{"compound": "outward diffusion of N at the Si/Ti-terminated C54-TiSi2(131) surface", "system": "axes a < b < c, the most weakly bound atom of an adsorbed layer of 9.5 N atoms/nm² (7 per cell), with the others left on the surface, from its most stable site up to 2.15 Å deep to that on the surface", "method": "RPBE + harmonic transition-state theory on rescaled rev-vdW-DF2 geometries and vibrations", "remark": "not checked against measurements; the layer reconstructs the surface, and other reconstructions may be lower; a lower route may have been missed", "log₁₀ rate constant (s⁻¹) at 200 °C": -8.6, "log₁₀ rate constant (s⁻¹) at 300 °C": -4.8, "log₁₀ rate constant (s⁻¹) at 400 °C": -2.1}
{"compound": "gas-phase reaction CH2CHNCCH2 → CH2CNH + C2H2", "method": "transition-state theory on CCSD(T)//PBE0-D3(BJ) with Lindemann falloff", "remark": "the same calculation in ωB97M-V missed its lab check on main-group rates", "log10(k/s⁻¹) at 300 °C and 100 Pa N2": -18.0}
{"compound": "a-GeS2", "system": "reaction Ge-S + NH3 → Ge-NH2 + H-S of one molecule with one Ge-S bond, attack on the Ge of an GeS3 unit at one 2.15 Å bond chosen for a low saddle point, leaving S shared by 2 Ge with a bridging angle of 105°", "method": "transition-state theory on r²SCAN+rVV10", "remark": "not checked against measurements; a learned potential made the glass; may be several orders of magnitude too high; the highest of 2 saddles; no tunnelling or back reaction", "log₁₀ of the elementary-step rate constant in s⁻¹ once the molecule has reached the bond, at 25 °C": -12.8, "log₁₀ k_eff (effective rate per bond in s⁻¹, equilibrium with 1 bar gas, 25 °C)": -12.8}
{"compound": "outward B diffusion at the RhSi(011) surface (MnP structure, Si termination)", "system": "a, b, c labelled so that b < a < c, 1.3 B atoms per square nanometre, from the lowest-energy site no deeper than 2.15 Å to the lowest-energy site on the surface", "method": "BEEF-vdW + harmonic transition-state theory on rescaled rev-vdW-DF2 geometries and vibrations", "remark": "not checked against measurements; metastable, as a structure with a displaced host atom lies lower", "log₁₀ rate constant (s⁻¹) at 200 °C": 5.7, "log₁₀ rate constant (s⁻¹) at 300 °C": 6.9, "log₁₀ rate constant (s⁻¹) at 400 °C": 7.8}
{"compound": "inward transport of atomic oxygen at the PtSi (011) facet terminated by silicon", "system": "axis order b < a < c, 1.3 nm⁻² of O, most stable site (depth ≤ 2.37 Å) to most stable site (depth 2.37–4.73 Å)", "method": "RPBE + harmonic transition-state theory on rescaled rev-vdW-DF2 geometries and vibrations", "remark": "not checked against measurements; metastable, as a structure with a displaced host atom lies lower", "log₁₀ rate constant (s⁻¹) at 200 °C": -1.1, "log₁₀ rate constant (s⁻¹) at 300 °C": 1.4, "log₁₀ rate constant (s⁻¹) at 400 °C": 3.1}
{"compound": "P out-diffusion at the Pd(111) surface", "system": "1.7 P atoms/nm², from the lowest-energy site at a depth of 2.15–4.3 Å to the lowest-energy site within 2.15 Å below the surface", "method": "BEEF-vdW + harmonic transition-state theory on rescaled rev-vdW-DF2 geometries and vibrations", "remark": "not checked against measurements", "log₁₀ rate constant (s⁻¹) at 200 °C": -9.3, "log₁₀ rate constant (s⁻¹) at 300 °C": -5.4, "log₁₀ rate constant (s⁻¹) at 400 °C": -2.7}
{"compound": "a-SiC:H (42 at.% H, Si40C44H60)", "system": "reaction Si-Si + H2S → Si-SH + H-Si of one molecule with one Si-Si bond, at one 2.21 Å bond picked for a low transition state, with the attacked Si bonded to 1 H, 2 C and 1 Si, and the leaving Si to 3 C and 1 Si at angles of 88°, 100° and 115° to the bond", "method": "transition-state theory on r²SCAN+rVV10", "remark": "not checked against measurements; the glass is a bond-switching model; other bonds change too; may be several orders of magnitude too high; the attacked bond doesn't fully break; no tunnelling or back reaction", "log₁₀ of the elementary-step rate constant in s⁻¹ once the molecule has reached the bond, at 25 °C": -3.9, "log₁₀ k_eff (effective rate per bond in s⁻¹, equilibrium with 1 bar gas, 25 °C)": -13.9}
{"compound": "a-HfSiO4", "system": "reaction Si-O + NH3 → Si-NH2 + H-O of one molecule with one Si-O bond, attack on the Si of an SiO4 unit at one 1.6 Å bond chosen for a low saddle point, leaving O shared by 2 Si with a bridging angle of 130°", "method": "transition-state theory on r²SCAN+rVV10", "remark": "not checked against measurements; a learned potential made the glass; other bonds change too; may be several orders of magnitude too high; the search is unsure in glasses with a metal; includes the molecule's move from another atom, where it may react more easily; the attacked bond doesn't fully break; no tunnelling or back reaction", "log₁₀ of the elementary-step rate constant in s⁻¹ once the molecule has reached the bond, at 25 °C": -10.4}
{"compound": "N diffusion in Ru toward the stepped (10-15) surface", "system": "surface coverage of 9.9 N atoms per nm², 10 per supercell, most weakly adsorbed atom going from its most favorable site no deeper than 2.15 Å to its most favorable surface site, the rest left on the surface", "method": "RPBE + harmonic transition-state theory on rescaled rev-vdW-DF2 geometries and vibrations", "remark": "not checked against measurements; rough, as the saddle is mainly a motion of other atoms; the saddle leads to a state with another adatom moved", "log₁₀ rate constant (s⁻¹) at 200 °C": -1.7, "log₁₀ rate constant (s⁻¹) at 300 °C": 0.9, "log₁₀ rate constant (s⁻¹) at 400 °C": 2.7}
{"compound": "a-Hf2Si2O5N2", "system": "reaction Hf-N + H2 → Hf-H + H-N of one molecule with one Hf-N bond, for cleavage of one typical Hf–N bond of length 2.22 Å, Hf center bound to 3 O and 4 N, departing N bound to 4 Hf, angles at N of 94°, 112° and 113° to the bond", "method": "transition-state theory on r²SCAN+rVV10", "remark": "not checked against measurements; a learned potential made the glass; other bonds change too; may be several orders of magnitude too high; the search is unsure in glasses with a metal; the attacked bond doesn't fully break; no tunnelling or back reaction", "log₁₀ of the elementary-step rate constant in s⁻¹ once the molecule has reached the bond, at 25 °C": -22.5}
{"compound": "a-GeSe2", "system": "reaction Se-Se + H2S → Se-SH + H-Se of one molecule with one Se-Se bond, at one 2.36 Å bond picked as typical, with the attacked Se bonded to 1 Se and 1 Ge, and the leaving Se to 1 Ge and 1 Se at an angle of 98° to the bond", "method": "transition-state theory on r²SCAN+rVV10", "remark": "not checked against measurements; a learned potential made the glass; other bonds change too; may be several orders of magnitude too high; the highest of 2 saddles; no tunnelling or back reaction", "log₁₀ of the elementary-step rate constant in s⁻¹ once the molecule has reached the bond, at 25 °C": -20.3, "log₁₀ k_eff (effective rate per bond in s⁻¹, equilibrium with 1 bar gas, 25 °C)": -24.8}
{"compound": "borosilicate glass (Si30B8O72 model, Si:B = 15:4)", "system": "reaction Si-O + H2 → Si-H + H-O of one molecule with one Si-O bond, for one representative 1.63 Å Si–O bond, attacked Si coordinated by 4 O, leaving O by 2 Si, Si–O–Si angle 124°", "method": "transition-state theory on r²SCAN+rVV10", "remark": "not checked against measurements; the glass is a bond-switching model; may be several orders of magnitude too high; no tunnelling or back reaction", "log₁₀ of the elementary-step rate constant in s⁻¹ once the molecule has reached the bond, at 25 °C": -38.8, "log₁₀ k_eff (effective rate per bond in s⁻¹, equilibrium with 1 bar gas, 25 °C)": -40.1}
{"compound": "amorphous CaMgSi2O6", "system": "reaction Si-O + HF → Si-F + H-O of one molecule with one Si-O bond, at one 1.67 Å bond picked as typical, with the attacked Si bonded to 4 O, and the leaving O to 2 Si and 1 Ca at angles of 88° and 111° to the bond", "method": "transition-state theory on r²SCAN+rVV10", "remark": "not checked against measurements; a learned potential made the glass; other bonds change too; may be several orders of magnitude too high; the search is unsure in glasses with a metal; includes the molecule's move from another atom, where it may react more easily; rough, as the saddle's unstable mode wasn't resolved; no tunnelling or back reaction", "log₁₀ of the elementary-step rate constant in s⁻¹ once the molecule has reached the bond, at 25 °C": -8.7}
{"compound": "inward transport of atomic fluorine at the IrSi (011) facet terminated by silicon", "system": "a, b, c labelled so that b < a < c, most weakly bound adatom of the F layer at 5.1 atoms per square nanometre (4 per cell), all other adatoms left adsorbed, from the lowest-energy site no deeper than 2.15 Å to the lowest-energy site between 2.15 and 4.3 Å deep", "method": "r²SCAN+rVV10 + harmonic transition-state theory on rescaled rev-vdW-DF2 geometries and vibrations", "remark": "not checked against measurements; a host atom moved far off its site; a whole plane shifted sideways, so it may depend on the slab's size", "log₁₀ rate constant (s⁻¹) at 200 °C": -6.3, "log₁₀ rate constant (s⁻¹) at 300 °C": -3.0, "log₁₀ rate constant (s⁻¹) at 400 °C": -0.8}
{"compound": "outward diffusion of H at the Ni-terminated δ-Ni2Si(100) surface", "system": "axes b < a < c, the most weakly bound atom of an adsorbed layer of 9.6 H atoms/nm² (5 per cell), with the others left on the surface, from its most stable site up to 2.15 Å deep to that on the surface, no tunneling", "method": "rev-vdW-DF2 + harmonic transition-state theory", "remark": "not checked against measurements", "log₁₀ rate constant (s⁻¹) at 200 °C": 8.6, "log₁₀ rate constant (s⁻¹) at 300 °C": 9.4, "log₁₀ rate constant (s⁻¹) at 400 °C": 9.9}
{"compound": "glassy SiO_x at x = 1.75 (Si40O70 structural model)", "system": "reaction Si-Si + HBr → Si-Br + H-Si of one molecule with one Si-Si bond, bond length 2.3 Å (site chosen for a low product energy), attacked Si bonded to 3 O and 1 Si, leaving Si bonded to 3 O and 1 Si, angles to the bond 110°, 110° and 111°", "method": "transition-state theory on r²SCAN+rVV10", "remark": "not checked against measurements; the glass is a bond-switching model; other bonds change too; may be several orders of magnitude too high; no tunnelling or back reaction", "log₁₀ of the elementary-step rate constant in s⁻¹ once the molecule has reached the bond, at 25 °C": -6.6, "log₁₀ k_eff (effective rate per bond in s⁻¹, equilibrium with 1 bar gas, 25 °C)": -34.1}
{"compound": "inward transport of atomic nitrogen at the Al3Ta (110) facet terminated by aluminum", "system": "1.4 N/nm², most stable site at depth ≤ 2.15 Å → most stable site at 2.15–5 Å depth", "method": "RPBE + harmonic transition-state theory on rescaled rev-vdW-DF2 geometries and vibrations", "remark": "not checked against measurements", "log₁₀ rate constant (s⁻¹) at 200 °C": -0.3, "log₁₀ rate constant (s⁻¹) at 300 °C": 2.0, "log₁₀ rate constant (s⁻¹) at 400 °C": 3.6}